Calculations on a V(O) (q = 0) center (site 3 of 3) in Sr2TiPbO6 (space group P2_1/c) (40-atom supercell, referenced to the pure elements) with r2SCAN+rVV10 yield a ΔEf of 2.44 eV.
Calculations on a neutral Ge-on-Si antisite (next to 3 Ge and 1 Si) in Ge3Si5 (space group I-42m) (64-atom cell, Ge-rich) with SevenNet-0 (machine-learned potential) yield a ΔEf of -0.07 eV.
With MACE-MPA-0 (machine-learned potential), we obtain for a Pb(Ge) center in Fe6BGe2 (space group P-62m) (sublattice concentration 1/6) a substitutional energy of 2.43 eV.
With HSE06 hybrid DFT, we obtain for the (11-20) surface of V4C3 (space group R-3m) (5.8 Å film) (remark: doubtful: it includes the strain energy of another functional's geometry) a γ_surf of 3.48 J m-2.
With HSE06 hybrid DFT, we obtain for B-site Zn in LiBaBO3 (space group P21/c) (x_Zn = 25%) a calculated largest spacing between adjacent energy levels near the Fermi level of 3.706 eV, a calculated highest occupied to lowest unoccupied eigenvalue gap of 1.713 eV, a net magnetic moment of the simulation cell (spin only) of 1 Bohr magnetons and a highest spin moment of any atom of 0.496 Bohr magnetons.
Calculations on Zr4InC2S (space group P-6m2) with HISS yield a calculated energy gap of 0.00 eV.
Calculations on a Sb(Ge) center (4-fold site) in BaIrGe3 (space group I4mm) (sublattice concentration 1/15) with optB88-vdW yield a density of states within about 0.4 eV of the Fermi energy of 0.362 states/eV per atom.
With GGA-PBEsol, we obtain for Sn4GeSe5 (space group I4) a K0 of 50 GPa.
With r2SCAN+SOC, we obtain for an In(Sn) center in Ca5Sn2Sb (space group Fmmm) (sublattice concentration 1/8) a density of states within about 0.4 eV of the Fermi energy of 0.358 states/eV per atom.
Calculations on TaNb3Co8Al4 (space group Pm-3m) with MACE-MPA-0 (machine-learned potential) yield a ΔHf of -0.42 eV/atom.
With GGA-PBEsol, we obtain for the (010) surface of RhNiCu2 (space group C2/m) (t_film = 3.8 Å) a density of states within about 0.2 eV of the Fermi energy of 1.177 states/eV per atom, a spin polarisation near the Fermi level of -35.00 % and a highest spin moment of any atom of 0.748 Bohr magnetons.
Calculations on SnGe11 (space group Pmm2) with MS0 yield a density of states within about 0.4 eV of the Fermi energy of 0.029 states/eV per atom.
Calculations on Ni2AgTe3 (space group P-3m1) with r2SCAN meta-GGA yield a unit-cell edge length a of 7.631 Å and a c lattice constant of 5.265 Å.
With PET-OMAD-S (machine-learned potential), we obtain for HfTiBi (space group Pnma) a softest optical mode frequency at q = 0 (negative if unstable) of 56.83 cm-1.
With HISS, we obtain for a slab model of the (101) surface of LaSc5Zn4 (slab thickness of about 10 Å, indexed in the ordered cell, Sc atoms nearest the surface replaced with Mg) a calculated energy gap of 0.00 eV.
With r2SCAN meta-GGA, we obtain for the (001) surface of Cu3Nb2O8 (space group P-1) (t_film = 11.5 Å) (remark: not the ground state) a magnetic moment of 0.23 μ_B/atom.